First-principles data

When Y6C3Br4Cl2 [P-1] is calculated with PET-MAD-S 1.6+D3(BJ) (machine-learned potential), the bulk modulus K is 35 GPa. We ran GGA-PBEsol on HgPbTe2 [P4/mmm] and found that its bulk modulus K is 47 GPa. When Nb2IrRh [P4/mmm] is calculated with SevenNet-l3i5 (machine-learned potential), the bulk modulus K is 247 GPa. When YSc2Pd4In [R-3m] is calculated with GGA-PBEsol, the bulk modulus K is 120 GPa. We ran GGA-PBEsol on VSnO4 [I41md] and found that its bulk modulus K is 213 GPa. When CaPtAl [Pbcm] is calculated with MACE-MPA-0 (machine-learned potential), the bulk modulus K is 67 GPa. When MgScPd4Sn2 [R-3m] is calculated with GGA-PBEsol, the bulk modulus K is 134 GPa. When Ti2Nb2Mo5 [Immm] is calculated with PET-MAD-S 1.6 (machine-learned potential), the bulk modulus K is 153 GPa.